Computed values

amorphous SiO₂ surface bearing 4.1 OH groups per nm², tetrakis(dimethylamido)hafnium adsorbed on a full inhibitor layer of butanoic acid (bound by nPrCOOH + OH* → C4H7O2* + H2O; 3.4 per nm²), less one molecule per cell,, 1.45 nm² of surface per supercell
functional: HSE06-D3(BJ)//r²SCAN+rVV10
remark: not checked against measurements; one patch of a glass that a learned potential made; the slab has a lower form
molecular adsorption energy (negative if bound): -0.91 eV